Ti2TaVO8 in Pmm2 was studied in GGA-PBEsol, where its mean distance from Ta to its 5 nearest neighbours equals 1.926 Å.
Within GGA-PBEsol, a neutral missing tellurium atom (v_Te) (next to 3 Pd) in PdPtTe2Se2 in P3m1 (24-atom cell) is found to have a density of states within about 0.4 eV of the Fermi level of 0.418 states/eV per atom.
A silicon dopant on an aluminum site (Si_Al) in layered hexagonal AlN (1 in 16) was studied in GGA-PBE, where its calculated widest gap near the Fermi level equals 2.562 eV and its calculated gap between filled and empty levels equals 0.000 eV. In experiments on undoped AlN (2H, P63mc), the band gap is 6.2 eV (300 K).
Within GGA-PBEsol, the (010) facet of BiSb3Se2Te4 in Cm (6.3 Å film) (remark: doubtful: the gap is so narrow that the bands may be crossed or inverted) is found to have a calculated band gap of 0.11 eV.
In2Ga2AlPAs4 in Cm was studied in LAK (remark: doubtful: it includes the strain energy of another functional's geometry), where its formation energy equals -0.48 eV/atom.
A neutral missing rubidium atom (v_Rb) in KRbAu2 in Fm-3m (32-atom cell, from the pure elements) was studied in SevenNet-l3i5 (machine-learned potential), where its formation energy equals 1.20 eV.
A copper dopant on a zinc site (Cu_Zn) (next to 1 Se and 3 Te) in CdZnSeTe in P1 (1 in 6) was studied in PET-MAD-S 1.6 (machine-learned potential), where its substitution energy equals 1.20 eV.
Pb5S3Te2 in R-3m was studied in PET-MAD-S 1.6 (machine-learned potential), where its lowest optical phonon at the zone centre (negative if imaginary) equals 27.33 cm⁻¹.
Ca2F3Br in R3m was studied in GGA-PBEsol, where its lattice constant a equals 3.857 Å, its lattice constant c equals 24.45 Å, its density equals 3.433 g/cm³, its mean distance to the nearest neighbour equals 2.371 Å and its mean distance from Br to its 10 nearest neighbours equals 3.216 Å.
A 2D slab of brucite MgH2O2 (3 layers) was studied in PBEsol+D3, where its ionization potential equals 4.41 eV.
Within r²SCAN, KRbZrF6 in P-3m1 (remark: doubtful) is found to have a hole mass (harmonic mean over directions) of 7.393 m_e.
Sn2GeSiO8 in C2 was studied in GGA-PBE (remark: doubtful: it includes the strain energy of another functional's geometry), where its energy of mixing from Ge3SiO8 and Sn3SiO8 in the C2 structure equals 74 meV/atom.
Within DFT-LDA, a neutral missing sulfur atom (v_S) (site 3 of 3) in Pb6S5Se in P2/m (24-atom cell) is found to have a calculated gap between filled and empty levels of 0.000 eV.
A tungsten dopant on a hafnium site (W_Hf) in HfZr2N3 in I4/mmm (1 in 5) was studied in GGA-PBE, where its lattice constant a equals 3.228 Å, its lattice constant c equals 13.68 Å, its mean distance from the doped site to its 6 nearest neighbours equals 2.295 Å and its change in volume per atom equals -0.900 %.
The (0001) facet of alpha-quartz SiO2 (12.7 Å film) was studied in GGA-PBE, where its electron affinity equals 4.55 eV. Measurements on SiO2 (amorphous) find an electron affinity of 0.9 eV (300 K, approximate).
Within PBE+D3(BJ), CdSn5O6 in Pmm2 (remark: doubtful) is found to have a density of states within about 0.4 eV of the Fermi level of 0.126 states/eV per atom.